{"compound": "LaPt3P", "space_group": "P4mm", "method": "PBEsol", "remark": "without LO-TO splitting", "highest Γ-point phonon frequency [cm⁻¹]": 405}
{"compound": "KRbTl2O2", "space_group": "Cm, monoclinic", "system": "(010) in-plane biaxial strain of -2.4%, no out-of-plane cell relaxation", "method": "EV93", "direction-averaged optical dielectric constant": 4.799, "direction-averaged n(0)": 2.191}
{"compound": "HfNiGa", "space_group": "I4mm", "method": "PBEsol", "directionally averaged resistivity–mean free path product [10⁻¹⁶ Ω m²]": 8.843, "(ρλ)_ab [10⁻¹⁶ Ω m²]": 7.798, "ρ × λ parallel to the c axis [10⁻¹⁶ Ω m²]": 12.08, "Poisson's ratio from the Hill-averaged bulk and shear moduli": 0.334, "polycrystalline longitudinal elastic wave velocity vl [km/s]": 4.437, "vt (polycrystal) [km/s]": 2.216}
{"compound": "HfTeSe", "space_group": "C2/m, monoclinic", "method": "rVV10", "formation energy from the elements [eV per atom]": -1.01}
{"compound": "In4S2TeSe3", "space_group": "P1, triclinic", "method": "r2SCANh", "calculated Eg [eV]": 1.86}
{"compound": "SnGe5", "space_group": "Imm2, orthorhombic", "system": "+3% equibiaxial strain in (010)", "method": "HSEsol", "cell volume per atom [Å³/atom]": 25.3}
{"compound": "Zr3Pd2PtZn3In3", "space_group": "Imm2, orthorhombic", "method": "BEEF-vdW", "electronic density of states near the Fermi level (within about 0.4 eV) [states/eV per atom]": 0.383}
{"compound": "MgBe5S2Te4", "space_group": "P3m1", "system": "+3% uniaxial strain along [0001], other dimensions held", "method": "PBEsol", "remark": "without LO-TO splitting", "highest Γ-point phonon frequency [cm⁻¹]": 576}
{"compound": "CaBe2P2", "space_group": "P-3m1", "method": "HSEsol", "calculated Eg [eV]": 1.31}
{"compound": "CaPdCu4", "space_group": "F-43m, cubic", "method": "OFR2", "cell volume per atom [Å³/atom]": 14.2}
{"compound": "Cu2Ag2Al", "space_group": "I4/mmm", "method": "PET-MAD-S 1.6 (machine-learned potential)", "bulk modulus B0 [GPa]": 107}
{"compound": "Cs2TaOBr3Cl2", "space_group": "Fmm2, orthorhombic", "method": "r2SCAN", "avg. NN distance (Br) [Å]": 2.664}
{"compound": "Ti2Ge5C7", "space_group": "R3m, rhombohedral", "system": "-2.4% equibiaxial strain in (0001)", "method": "r2SCAN0", "calculated Eg [eV]": 1.90}
{"compound": "Li2AgAsS4", "space_group": "I-42m, tetragonal", "system": "+3% equibiaxial strain in (100)", "method": "optB88-vdW", "calculated Eg [eV]": 1.38}
{"compound": "CaH4O2Br2", "space_group": "C2/m, monoclinic", "method": "HSE06", "calculated direct gap Eg,dir [eV]": 6.072}
{"compound": "NaBaSb", "space_group": "F-43m, cubic", "method": "vdW-DF-C09", "formation energy from the elements [eV per atom]": -0.84}